Tl₂Cu₂GeTe₄ (110) (Fmm2), 8.3 Å slab by HSE => valence band maximum below the vacuum level 5.5 eV
NaLiSeO₄ (100) (I-4), 10.5 Å slab by TASK => valence band maximum below the vacuum level 7.8 eV
CsSbF₄ (cesium tetrafluoroantimonate(III)) (C2), (100) surface, 15.1 Å slab by r²SCAN+D3(BJ)-ATM => valence band maximum below the vacuum level 7.0 eV
In₂PSb (010) (Ima2), 11.0 Å slab by HSE => valence band maximum below the vacuum level 5.0 eV
pilsenite (Bi₄Te₃) (R-3m), (11-20) surface, 9.0 Å slab by LDA => valence band maximum below the vacuum level 4.5 eV
GeSe (germanium selenide), Al(Ge) center in a sheet, 3.7% Al doping by HISS (remark: doubtful) => valence band maximum below the vacuum level 5.3 eV
SnPtS₂Se₂, Va(Sn)⁰ center in a sheet, simulation box of 36 atoms by HISS+SOC (remark: doubtful) => valence band maximum below the vacuum level 6.0 eV
Hf₃S₄Se₂ (P31m), sheet, N = 3 layers by HSE06+D3 (remark: doubtful) => valence band maximum below the vacuum level 6.5 eV
PdSnS (010) (Pca2₁), 12.2 Å slab by SCAN+rVV10 (remark: doubtful: this method may have relaxed the cell to another structure than the given one) => valence band maximum below the vacuum level 4.9 eV
NaMg₂InSe₄ (100) (I-42m), 15.6 Å slab by HISS => valence band maximum below the vacuum level 6.4 eV
TeO₂ (tellurium dioxide) (Ima2), (100) surface, 10.4 Å slab by HSE (remark: doubtful: the cells may differ in a second way, such as a distortion that only some of them made, so their differences needn't come from the stated change) => valence band maximum below the vacuum level 7.5 eV
Ba3Cu2O5 (Immm), (010) surface, 6.1 Å film by GGA-PBEsol => valence band maximum below the vacuum level 3.3 eV
MgCu₂Se₂, (11-20) film, slab thickness of about 8 Å, indexed in the ordered cell, Se atoms nearest the surface replaced with Te by GGA-PBEsol => valence band maximum below the vacuum level 4.4 eV
WMoS₃Se, sheet by BLYP (remark: doubtful) => valence band maximum below the vacuum level 5.6 eV
BaAs₂P (001) (C2/m), 13.5 Å slab by r²SCAN => valence band maximum below the vacuum level 3.9 eV
BaIn2Te4 (P4/nbm), (101) surface, 10.9 Å film by GGA-PBEsol => valence band maximum below the vacuum level 5.2 eV